Simulation summary

We ran MS-PBEl on L21 InAu2Gd and found that its magnetization M is 1.79 μ_B/atom. When the (100) surface of NbRuAu [Cmcm] (9.2 Å film) is calculated with DFT (PBEsol), the surface energy is 2.32 J m⁻². We ran r2SCAN meta-GGA on a neutral vacant N site (site 1 of 2) in Zr5C2N3 [I4/mmm] (50-atom cell) and found that its density of states within about 0.4 eV of the Fermi energy is 0.257 states/eV per atom. When Ga5Ba [P6/mmm] is calculated with rev-vdW-DF2 (remark: doubtful: it includes the strain energy of another functional's geometry), the formation energy per atom is -0.31 eV per atom. When Si substituting for Al (4-fold site) in Al3ZnAg4La2 [C222] (1 in 9) is calculated with r2SCAN meta-GGA, the lattice parameter a is 6.347 Å, the lattice parameter b is 6.385 Å, the c lattice constant is 10.45 Å, the mean distance between the dopant and its 4 nearest neighbours is 2.571 Å and the change in average atomic volume is -0.631 %. We ran rVV10 on Sb12P2Se14Te7 [P1] (middle pair) and found that its pair binding energy (negative = bound) is 0.093 eV. When a neutral vacant Tb site in AuNi4Tb [F-43m] (24-atom cell) is calculated with DFT (PBEsol), the density of states within about 0.4 eV of the Fermi energy is 2.004 states/eV per atom, the spin polarisation near the Fermi level is -59.46 %, the cell spin magnetic moment is 24.09 μB and the highest spin moment of any atom is 6.018 μB. When ordered Ba0.75Sr0.25AuSn [C2/m] is calculated with DFT (PBEsol), the crystallographic density D_x is 8.147 g/cm3, the mean nearest-neighbor separation is 2.978 Å, the lattice parameter a is 20.51 Å, the lattice parameter b is 4.696 Å, the c lattice constant is 8.118 Å and the lattice angle β of the conventional cell is 113.3 deg.